Formula, Space group, Case, Theory, Result
Ge2O3, R-3, -, r2SCAN+rVV10, hole eff. mass (directional harmonic avg.) 0.676 m_0; median ħω of optical transitions 8.053 eV
tetragonal YNi₂SiP, I4mm, -, LDA, DOS within ~0.4 eV of E_F 0.485 states/eV per atom
La6SiGe2Se3, P-1, "Sn substituting for Ge, 1 in 6", HSE06, calculated electronic gap between occupied and empty levels 0.000 eV
InAlS3, Cmc21, -, HISS, CBM effective mass 0.39 m_0
monoclinic CsAuTe₂Se, C2/c, "neutral tellurium vacancy, 40 atoms/cell", HSE06, calculated max. energy gap near E_F 1.399 eV; calculated electronic gap between occupied and empty levels 1.399 eV
tetragonal LiAg₃Cl₄, I4̄2m, "(1 0 0) facet, 8.7 Å thick film", HSE06, calculated lowest direct band-gap energy E_dir 3.542 eV
cubic Rb₂ZrBr₆, Fm3̄m, -, r2SCAN+rVV10, heat of formation -2.1 eV/atom
trigonal InAlPSb, P3m1, "neutral indium vacancy, 36 atoms/cell", r2SCAN+SOC, DOS within ~0.4 eV of E_F 0.166 states/eV per atom
Ca2RhZn3, R-3m, "neutral Rh vacancy, 24-atom cell", HSE12, DOS within ~0.4 eV of E_F 0.369 states/eV per atom
tetragonal ZrNi₂Si₂, I4/mmm, "silicon-site ruthenium, sublattice concentration 1/10", HSE06, DOS within ~0.4 eV of E_F 0.400 states/eV per atom
orthorhombic TiRh₂, Pnma, -, PBEsol, heat of formation -0.7 eV/atom
tetragonal Zr₂MnRh, P4/mmm, "(1 1 0) facet, 9.0 Å thick film", PBEsol, calculated electronic band gap 0.0 eV